Simulation summary

formula; system; method; remark; result
gas-phase abstraction Ni(Me-amd)2 + H → Ni(CH3NC(CH3)NCH2)(Me-amd) + H2; Me-amd: N,N'-dimethylacetamidinate; PBE0-D3(BJ)//ωB97X-D3(BJ); "the same calculation in ωB97M-V missed its lab check on transition metals' reaction enthalpies; spin-contaminated"; reaction enthalpy at 298 K -80.8 kJ/mol
gas-phase ligand exchange NiCl2 + Al(N(CH3)2)3 → Ni(N(CH3)2)Cl + Al(N(CH3)2)2Cl; -; PBE0-D3(BJ)//ωB97X-D3(BJ); not checked against measurements; reaction enthalpy at 298 K -31.8 kJ/mol
gas-phase protolysis NbCp(CO)4 + CH3OH → Nb(CH3O)(CO)4 + CpH; -; r2SCAN-D4//ωB97X-D3(BJ); the same calculation in ωB97M-V missed its lab check on transition metals' reaction enthalpies; reaction enthalpy at 298 K 111.6 kJ/mol
vapor-phase ligand metathesis of WOF4 with TiCl4 giving WOClF3 and TiCl3F; -; PW6B95-D3(BJ)//ωB97X-D3(BJ); not checked against measurements; reaction enthalpy at 298 K 1.4 kJ/mol
the gas-phase protolysis MoCl2F2 + HF → MoClF3 + HCl; -; PBE0-D3(BJ)//ωB97X-D3(BJ); the same calculation in ωB97M-V missed its lab check on transition metals' reaction enthalpies; reaction enthalpy at 298 K 17.7 kJ/mol
the gas-phase oxidative addition Rh(Me-amd)(CO) + HF → RhH(Me-amd)F(CO); Me-amd: N,N'-dimethylacetamidinate; PW6B95-D3(BJ)//ωB97X-D3(BJ); the same calculation in ωB97M-V missed its lab check on transition metals' reaction enthalpies; reaction enthalpy at 298 K -52.8 kJ/mol
vapor-phase Si2H6 addition to MoOCl3 producing Mo(SiH3O)(SiH3)Cl3; -; CCSD(T)//ωB97X-D3(BJ); not checked against measurements; reaction enthalpy at 298 K -47.1 kJ/mol
homogeneous gas reaction in which PtCl2(CO) oxidatively adds HBr to afford PtHBrCl2(CO); -; PW6B95-D3(BJ)//ωB97X-D3(BJ); the same calculation in ωB97M-V missed its lab check on transition metals' reaction enthalpies; reaction enthalpy at 298 K -19.9 kJ/mol
the gas-phase ligand exchange Ir(Me-amd)(CO)2 + SiH3N(CH3)2 → Ir(N(CH3)2)(CO)2 + SiH3N(C(CH3)(NCH3))(CH3); Me-amd: N,N'-dimethylacetamidinate; PW6B95-D3(BJ)//ωB97X-D3(BJ); not checked against measurements; reaction enthalpy at 298 K 99.7 kJ/mol
vapor-phase ligand metathesis of IrHF5 with SiH4 giving IrH2F4 and SiH3F; -; ωB97M-V//ωB97X-D3(BJ); "not checked against measurements; a species has a lower, rearranged form; strong spin-orbit coupling is left out"; "reaction enthalpy at 298 K -281.9 kJ/mol; Gibbs energy of reaction at 100 °C and 1 bar -288.2 kJ/mol; Gibbs energy of reaction at 200 °C and 1 bar -290.2 kJ/mol; Gibbs energy of reaction at 300 °C and 1 bar -292.3 kJ/mol; Gibbs energy of reaction at 400 °C and 1 bar -294.4 kJ/mol"
the gas-phase ligand exchange CuI + Al(CH3)2Cl → CuCl + Al(CH3)2I; -; PBE0-D3(BJ)//ωB97X-D3(BJ); not checked against measurements; reaction enthalpy at 298 K 55.0 kJ/mol
gas-phase reaction Ir[MeC(NMe)2](CO)2 + H → Ir(CH3NC(CH2)NCH3)(CO)2 + H2; Me-amd: N,N'-dimethylacetamidinate; PW6B95-D3(BJ)//ωB97X-D3(BJ); the same calculation in ωB97M-V missed its lab check on transition metals' reaction enthalpies; reaction enthalpy at 298 K -37.2 kJ/mol
gas-phase formation of Mo(CH3O)I3 and HI from MoI4 and CH3OH by protonolysis; -; PBE0-D3(BJ)//ωB97X-D3(BJ); the same calculation in ωB97M-V missed its lab check on transition metals' reaction enthalpies; reaction enthalpy at 298 K 29.7 kJ/mol
gas-phase protolysis Ti(CH3)2Cp2 + CH3OH → Ti(CH3O)(CH3)Cp2 + CH4; -; PBE0-D3(BJ)//ωB97X-D3(BJ); the same calculation in ωB97M-V missed its lab check on transition metals' reaction enthalpies; reaction enthalpy at 298 K -147.5 kJ/mol
gas-phase protolysis Cu(hfac)(vtms) + H2O2 → Cu(vtms)(OOH) + Hhfac; Hhfac: hexafluoroacetylacetone (enol), hfac: hexafluoroacetylacetonate, vtms: vinyltrimethylsilane, SiC5H12; PW6B95-D3(BJ)//ωB97X-D3(BJ); the same calculation in ωB97M-V missed its lab check on transition metals' reaction enthalpies; reaction enthalpy at 298 K 120.6 kJ/mol
gas-phase formation of SiI2(OCH3)2 and H2 from SiHI2OCH3 and CH3OH by protonolysis; -; ωB97M-V//ωB97X-D3(BJ); -; "reaction enthalpy at 298 K -106.6 kJ/mol; Gibbs energy of reaction at 100 °C and 1 bar -85.8 kJ/mol; Gibbs energy of reaction at 200 °C and 1 bar -80.1 kJ/mol; Gibbs energy of reaction at 300 °C and 1 bar -74.7 kJ/mol; Gibbs energy of reaction at 400 °C and 1 bar -69.4 kJ/mol"
gas-phase formation of Pt(CH2CHCH2)I and CH3CHCH2 from Pt(CH2CHCH2)2 and HI by protonolysis; -; PW6B95-D3(BJ)//ωB97X-D3(BJ); the same calculation in ωB97M-V missed its lab check on transition metals' reaction enthalpies; reaction enthalpy at 298 K -59.9 kJ/mol
vapor-phase ligand metathesis of Sc(C2H5)2Br with Zn(C2H5)2 giving Sc(C2H5)3 and Zn(C2H5)Br; -; PBE0-D3(BJ)//ωB97X-D3(BJ); not checked against measurements; reaction enthalpy at 298 K 67.5 kJ/mol
the gas-phase addition MoO2Br2 + H2S → MoO(OH)(SH)Br2; -; CCSD(T)//ωB97X-D3(BJ); not checked against measurements; reaction enthalpy at 298 K 34.2 kJ/mol
gas-phase OA reaction Rh(hfac)(CO) + Si2H6 ⟶ Rh(SiH3)2(hfac)(CO); hfac: hexafluoroacetylacetonate; PBE0-D3(BJ)//ωB97X-D3(BJ); "the same calculation in ωB97M-V missed its lab check on transition metals' reaction enthalpies; the bond is only partly broken in the product"; reaction enthalpy at 298 K -208.2 kJ/mol
vapor-phase CH3OH addition to CrO2Cl2 producing Cr(OHCH2O)(OH)Cl2; -; PW6B95-D3(BJ)//ωB97X-D3(BJ); not checked against measurements; reaction enthalpy at 298 K -233.0 kJ/mol
gas-phase formation of Rh(OH)3F3 and HF from Rh(OH)2F4 and H2O by protonolysis; -; PBE0-D3(BJ)//ωB97X-D3(BJ); the same calculation in ωB97M-V missed its lab check on transition metals' reaction enthalpies; reaction enthalpy at 298 K -8.3 kJ/mol
gas-phase abstraction pathway from GeH4 + F to GeH3 + HF; -; CCSD(T)//ωB97X-D3(BJ); -; reaction enthalpy at 298 K -205.9 kJ/mol
homogeneous gas reaction in which RhCl3 oxidatively adds SiHCl3 to afford RhH(SiCl3)Cl3; -; PW6B95-D3(BJ)//ωB97X-D3(BJ); "the same calculation in ωB97M-V missed its lab check on transition metals' reaction enthalpies; a ground state's spin is unsure; a species has a lower, rearranged form; the bond is only partly broken in the product"; reaction enthalpy at 298 K -56.6 kJ/mol
homogeneous gas reaction in which Rh(CH2CHCH2)(CO) oxidatively adds CH3OH to afford RhH(CH2CHCH2)(CH3O)(CO); -; CCSD(T)//ωB97X-D3(BJ); the same calculation in ωB97M-V missed its lab check on transition metals' reaction enthalpies; reaction enthalpy at 298 K 3.6 kJ/mol
the gas-phase ligand exchange Pt(CH3)2F4 + Al(CH3)3 → Pt(CH3)3F3 + Al(CH3)2F; -; PW6B95-D3(BJ)//ωB97X-D3(BJ); "not checked against measurements; a species has a lower, rearranged form"; reaction enthalpy at 298 K -222.8 kJ/mol
vapor-phase ligand metathesis of TaH2Cl3 with BH3 giving TaH3Cl2 and BH2Cl; -; CCSD(T)//ωB97X-D3(BJ); not checked against measurements; reaction enthalpy at 298 K 49.0 kJ/mol
the gas-phase ligand exchange RuF5 + TiCl4 → RuClF4 + TiCl3F; -; PBE0-D3(BJ)//ωB97X-D3(BJ); not checked against measurements; reaction enthalpy at 298 K -85.8 kJ/mol
the gas-phase ligand exchange HfH2I2 + BH3 → HfH3I + BH2I; -; ωB97M-V//ωB97X-D3(BJ); not checked against measurements; "reaction enthalpy at 298 K 125.8 kJ/mol; Gibbs energy of reaction at 100 °C and 1 bar 120.4 kJ/mol; Gibbs energy of reaction at 200 °C and 1 bar 118.6 kJ/mol; Gibbs energy of reaction at 300 °C and 1 bar 116.6 kJ/mol; Gibbs energy of reaction at 400 °C and 1 bar 114.6 kJ/mol"
homogeneous gas reaction in which Mo(C6H6)(CO)2 oxidatively adds H2O to afford MoH(C6H6)(OH)(CO)2; -; PBE0-D3(BJ)//ωB97X-D3(BJ); "the same calculation in ωB97M-V missed its lab check on transition metals' reaction enthalpies; the path may end in a higher isomer of the product"; reaction enthalpy at 298 K -40.0 kJ/mol
protonolysis reaction ScBr3 + CH3CH(CH3)OH → Sc(CH3CH(CH3)O)Br2 + HBr in the gas phase; -; CCSD(T)//ωB97X-D3(BJ); the same calculation in ωB97M-V missed its lab check on transition metals' reaction enthalpies; reaction enthalpy at 298 K 2.6 kJ/mol
gas-phase reaction of Ir(acac)(cod) with SiH2Cl2 to give Ir(SiH2Cl)(acac)(cod)Cl; acac: acetylacetonate, cod: 1,5-cyclooctadiene; r2SCAN-D4//ωB97X-D3(BJ); the same calculation in ωB97M-V missed its lab check on transition metals' reaction enthalpies; reaction enthalpy at 298 K -24.0 kJ/mol